Calculated properties

kotulskite (PdTe) in P6_3/mmc, #194 (+0.75% (0001) biaxial strain) was studied in MACE-MPA-0 (machine-learned potential), where its energy relative to the unstrained cell equals 0.841 meV/atom and its mean in-plane stress, positive in tension equals 0.816 GPa. Within SevenNet-l3i5 (machine-learned potential), tetragonal GaBP2 in P-4m2, #115 (+2% (001) biaxial strain) is found to have an energy relative to the unstrained cell of 7.045 meV/atom and a mean in-plane stress, positive in tension of 3.731 GPa. ZnO in F-43m (+2% biaxial strain in the (001) plane) was studied in PET-OMAD-S+D3(BJ) (machine-learned potential), where its energy relative to the unstrained cell equals 2.613 meV/atom and its mean in-plane stress, positive in tension equals 1.716 GPa. Within PET-OMat-S+D3(BJ) (machine-learned potential), antifluorite K2Te ([001] axis strained uniaxially by +1%) is found to have an energy relative to the unstrained cell of 0.284 meV/atom and a uniaxial stress, positive in tension of 0.204 GPa. BN in F-43m (+3% biaxial strain in the (001) plane) was studied in PBE+D3, where its energy relative to the unstrained cell equals 27.44 meV/atom and its mean in-plane stress, positive in tension equals 24.04 GPa. cubic ordered Mg0.75Zn0.25O in Pm-3m, #221 (-2% (001) biaxial strain) was studied in PBEsol+D3(BJ), where its energy relative to the unstrained cell equals 8.880 meV/atom and its mean in-plane stress, positive in tension equals -7.792 GPa. Within PBE, vacancy-ordered double perovskite Cs2TiCl6 ((001)-plane biaxial strain: +1.6%, cell clamped out of plane) is found to have an energy relative to the unstrained cell of 0.984 meV/atom and a mean in-plane stress, positive in tension of 0.283 GPa. zinc-blende AlP in F-43m, #216 (+1% (001) biaxial strain) was studied in GFN1-xTB (tight binding), where its energy relative to the unstrained cell equals 1.336 meV/atom and its mean in-plane stress, positive in tension equals 0.964 GPa. Within PBE+D3(BJ), fluorite-type SrCl2 (+0.5% (110) biaxial strain) is found to have an energy relative to the unstrained cell of 0.252 meV/atom and a mean in-plane stress, positive in tension of 0.273 GPa. half-Heusler ScNiSb (+0.75% (001) biaxial strain) was studied in PET-OMAD-S+D3(BJ) (machine-learned potential), where its energy relative to the unstrained cell equals 1.471 meV/atom and its mean in-plane stress, positive in tension equals 1.751 GPa. B2 MgY ([110] axis strained uniaxially by +1.6%) was studied in CHGNet 0.3.0 (machine-learned potential), where its energy relative to the unstrained cell equals 0.554 meV/atom and its uniaxial stress, positive in tension equals 0.425 GPa. Within PET-MAD-S 1.6 (machine-learned potential), antifluorite Li2S in Fm-3m (+3% biaxial strain in the (110) plane, other dimensions held) is found to have an energy relative to the unstrained cell of 8.565 meV/atom and a mean in-plane stress, positive in tension of 2.772 GPa. Within PBE, BaCu2Se2 in I4/mmm (-1.5% biaxial strain in the (001) plane) is found to have an energy relative to the unstrained cell of 3.058 meV/atom and a mean in-plane stress, positive in tension of -1.462 GPa. Within GFN1-xTB (tight binding), InP ([001] axis strained uniaxially by -0.75%) is found to have an energy relative to the unstrained cell of 0.217 meV/atom and a uniaxial stress, positive in tension of -0.361 GPa. diamond (C) (-1% (001) biaxial strain) was studied in PET-MAD-S 1.6 (machine-learned potential), where its energy relative to the unstrained cell equals 4.052 meV/atom and its mean in-plane stress, positive in tension equals -11.56 GPa. trigonal SrZn2Sb2 in P-3m1, #164 (+1.5% (0001) biaxial strain) was studied in r2SCAN, where its energy relative to the unstrained cell equals 3.760 meV/atom and its mean in-plane stress, positive in tension equals 1.431 GPa. cubic SrF2 in Fm-3m, #225 ((001)-plane biaxial strain: -3.6%, cell clamped out of plane) was studied in PBE+D3(BJ), where its energy relative to the unstrained cell equals 23.32 meV/atom and its mean in-plane stress, positive in tension equals -6.824 GPa. MgZnO2 in P4/mmm (+1.2% biaxial strain in the (001) plane) was studied in rigid-ion Morse (force field), where its energy relative to the unstrained cell equals 2.634 meV/atom and its mean in-plane stress, positive in tension equals 3.665 GPa. α-Li2O (-2% (001) biaxial strain) was studied in PET-OMAD-S (machine-learned potential), where its energy relative to the unstrained cell equals 4.531 meV/atom and its mean in-plane stress, positive in tension equals -4.751 GPa. Within r2SCAN, rock-salt LiCl in Fm-3m, #225 (+3% (110) biaxial strain) (remark: doubtful) is found to have an energy relative to the unstrained cell of 7.376 meV/atom. Within PBEsol, rock-salt SrTe in Fm-3m, #225 ([001] axis strained uniaxially by -2%) is found to have an energy relative to the unstrained cell of 4.235 meV/atom and a uniaxial stress, positive in tension of -1.911 GPa. tetragonal ordered Ge0.25Si0.75 in P-4m2, #115 (-0.8% (001) biaxial strain) was studied in Tersoff (force field), where its energy relative to the unstrained cell equals 1.226 meV/atom and its mean in-plane stress, positive in tension equals -1.193 GPa. omega-phase Ti ((0001)-plane biaxial strain: -1.5%, cell clamped out of plane) was studied in MEAM (force field), where its energy relative to the unstrained cell equals 6.968 meV/atom and its mean in-plane stress, positive in tension equals -4.344 GPa. zinc-blende BP in F-43m (-1% uniaxial strain along [111]) was studied in SevenNet-l3i5+D3(BJ) (machine-learned potential), where its energy relative to the unstrained cell equals 0.685 meV/atom and its uniaxial stress, positive in tension equals -1.944 GPa.